DFT results

We ran LAK on r²SCAN geometries on an O atom (bonded to 1 In, 1 Ga and 1 Zn; 3.95 Å from the defect) at an O vacancy with one H 3.2 Å away (charge -1; as H on metal; the missing O was bonded to 3 In and 1 Ga; the metals nearest to the vacant site are Zn at 1.4 Å, In at 1.8 Å, In at 2.3 Å, Ga at 3.0 Å and Ga at 3.5 Å) in a-InGaZnO$_4$ at a low density of 5.53 g/cm³ (remark: such values missed their lab check; a learned potential made the glass; metals trap two of the electrons, and in HSE06 such forms are almost never as stable as charge +1; includes a lasting rearrangement of the glass) and found that its electric quadrupole coupling constant C_Q of the O-17 nucleus is 4.46 MHz.

We ran r²SCAN+rVV10 on a surface O atom (bonded to 2 H and In; donating an H bond to Cl, donating an H bond to O; 0.6 Å above the adsorbate-free surface's top heavy atom) beside reacted HCl (split into Cl (on In) and H (on O)) on hydroxylated bixbyite In$_2$O$_3$(111) substrate with 3.4 × 10¹⁴ bridging OH groups/cm² (surface coverage 0.56 nm⁻²) (remark: other products may be lower) and found that its shortest O–H bond length is 0.97 Å, its longest O–H bond is 0.98 Å, its d(O–In) is 2.30 Å, its length of the hydrogen bond donated to oxygen, measured between H and the acceptor is 2.10 Å and its length of the hydrogen bond donated to chlorine, measured between H and the acceptor is 2.14 Å.

We ran rev-vdW-DF2 on breakdown of Ru(PF$_3$)$_5$* into Ru(PF$_3$)$_4$* and PF$_3$* on an Ru(0001) surface carrying a preadsorbed O layer of 5.0 atoms per nm² (in-plane cell area 1.59 nm²) (remark: this method missed its lab check on clean surfaces' barriers; the barrier may be too high, as the path starts above the reactants' lowest state; the clean surface's value is doubtful; further bonds break past the saddle) and found that its coverage-induced shift of the transition-state energy from its clean-surface value, both relative to the gas phase is 0.99 eV.

We ran all-electron r²SCAN ΔSCF on r²SCAN+rVV10 geometries on an O atom (bonded to H and C; O-C 1.43 Å) of gaseous ethylene glycol (isolated molecule) and found that its O 1s binding energy shift relative to O bonded to 2 H in gas-phase H$_2$O is -0.71 eV.

We ran optB88-vdW//rev-vdW-DF2 on tmeda adsorbed on Al-terminated Ni2Al3(10-11) (tmeda: tetramethylethylenediamine) (remark: the same calculation in rev-vdW-DF2 missed its lab check) and found that its adsorption energy E$_{ads}$ (negative = bound) is -1.72 eV and its ΔE$_{form}$ with CH$_4$, NH$_3$ and H$_2$ gases as the energy reference is 3.99 eV.

We ran rev-vdW-DF2 on the transition state for diffusion of H into the N-terminated ε-TaN(10-11) surface (1.2 H atoms/nm², between its most stable site up to 2.15 Å deep and that 2.15 to 4.3 Å deep) (remark: rough, as the saddle is mainly a motion of other atoms; the saddle leads to a state with a displaced host atom) and found that its frequency ν of the softer of the two H vibrations perpendicular to the diffusion path, host held fixed is 751 cm^-1 and its H local vibrational mode (LVM) frequency, higher of two normal to the migration path, host frozen is 1495 cm^-1.

We ran r²SCAN on r²SCAN+rVV10 geometries on intact adsorbed ZnEt2 on bare monoclinic HfO2(001) (coverage 0.95 per nm²) (remark: the surface is metastable, as it has a lower form) and found that its adsorbate-induced vacuum level shift relative to the adsorbate-free surface is -0.74 eV.

When Gd replacing Hf in ordered Hf$_{0.5}$Zr$_{0.5}$O$_2$ (P$\bar{1}$) (atomically ordered alloy, growth limit most favourable to defect formation, gadolinium and hafnium chemical potentials of -7.92 and -9.21 eV, respectively, measured from the elements) is calculated with r²SCAN with HSE06 band edges (remark: the guest's 4f shell is frozen; not checked against measurements), the energy of formation for net charge +1 with the electron chemical potential at the VBM is 1.42 eV.

We ran DFT (r2SCAN) on a complex of the H interstitial and the O interstitial in zincblende Si$_{0.5}$Ge$_{0.5}$ (ordered alloy, total magnetic moment 0 μB for q = +1 and 1 μB for q = 0, metastable configuration for q = +1) (remark: one charge is never the lowest (negative U); from an extrapolated curve; such values missed their lab check) and found that its Franck–Condon shift d$_{FC}$ in charge state +1, from the geometry of charge state 0 is 0.67 eV.

We ran rev-vdW-DF2 on a single Nb adatom on bare MgO(100) (unreacted with the surface) (remark: the same calculation in r2SCAN+rVV10 missed its lab check; the program warned about an electronic state) and found that its energy released on adsorbing a free atom from vacuum (positive if exothermic) is 1.65 eV.

When the homogeneous gas-phase protolytic reaction between MoF$_5$I and HI producing MoF$_4$I$_2$ and HF is calculated with transition-state theory with Eckart tunneling on PBE0-D3(BJ)//ωB97X-D3(BJ) (remark: the same calculation in ωB97M-V missed its lab check on rates), the log₁₀ of the second-order rate constant (cm³ molecule⁻¹ s⁻¹) in the infinite-pressure limit at 100 °C is -24.4, the log₁₀ of the second-order rate constant (cm³ molecule⁻¹ s⁻¹) in the infinite-pressure limit at 200 °C is -22.1, the log₁₀ of the second-order rate constant (cm³ molecule⁻¹ s⁻¹) in the infinite-pressure limit at 300 °C is -20.5 and the log₁₀ of the second-order rate constant (cm³ molecule⁻¹ s⁻¹) in the infinite-pressure limit at 400 °C is -19.4.

We ran DFT (r2SCAN) on a Ga atom (bonded to 5 O at 1.86 to 2.01 Å) in amorphous gallium-zinc oxide (1:5 Ga:Zn) (defect-free, melt-quenched sample 6) (remark: such values missed their lab check; a learned potential made the glass) and found that its NQCC C_Q for Ga-71 is 3.8 MHz and its EFG tensor asymmetry is 0.49.

We ran RPBE on rescaled rev-vdW-DF2 geometries on Pt(111) with one Pt atom 2.3 Å below the surface replaced by H (H at the side of the vacancy, vacancy formation included) (remark: the same calculation in rev-vdW-DF2 missed its lab check on pure metals) and found that its defect formation energy of substitutional H at Pt site, referenced to gaseous ½ H$_2$ and elemental solid Pt is 0.27 eV and its segregation energy relative to the equivalent site 4.6 Å below the surface (negative if this site is favored) is -0.26 eV.

We ran transition-state theory with Eckart tunneling on PW6B95-D3(BJ)//ωB97X-D3(BJ) on the gas-phase abstraction Ir(acac)(cod) + CH3 → Ir(cyclo[CH2CH2CHCHCH2CHCHCH])(acac) + CH4 (acac: acetylacetonate, cod: 1,5-cyclooctadiene) (remark: not checked against measurements) and found that its log₁₀ of the second-order rate constant (cm³ molecule⁻¹ s⁻¹) in the infinite-pressure limit at 100 °C is -16.0, its log₁₀ of the second-order rate constant (cm³ molecule⁻¹ s⁻¹) in the infinite-pressure limit at 200 °C is -15.5, its log₁₀ of the second-order rate constant (cm³ molecule⁻¹ s⁻¹) in the infinite-pressure limit at 300 °C is -15.0 and its log₁₀ of the second-order rate constant (cm³ molecule⁻¹ s⁻¹) in the infinite-pressure limit at 400 °C is -14.7.

When Sn on Si's site next to interstitial Cr in diamond cubic Si (Fd-3m) (charge +1, spin 5/2, about C2v symmetry, nucleus: Si with 3 Si at 2.32 to 2.39 Å, 1 Cr at 2.51 Å and 1 Sn at 2.61 Å, 2.51 Å from the atom with the most spin, mean of 2 alike) is calculated with PBEsol on HSE06 geometries (remark: the isotropic part lacks core polarization), the isotropic part of the ²⁹Si hyperfine tensor is 3.64 MHz and the A$_{dip}$(²⁹Si) (A∥ = A$_{iso}$ + 2A_dip) is 1.20 MHz.

We ran rev-vdW-DF2 on the Langmuir–Hinshelwood step cyclo[CCCH$_2$CH$_2$CH(O)CCH$_2$CH](a) + O(a) → cyclo[CCCH$_2$CH$_2$CH(O)CCHCH](a) + OH(a) over Ir(100) and found that its r(C···H) of the scissile bond in the transition structure is 1.38 Å, its transition-state H–O distance for the bond being formed is 1.20 Å, its imaginary frequency of the transition state (magnitude, rigid slab) is 1221 cm^-1, its net adsorbate charge at the transition state from Bader analysis is -1.48 e and its zero-point energy correction to the forward activation energy is -0.14 eV.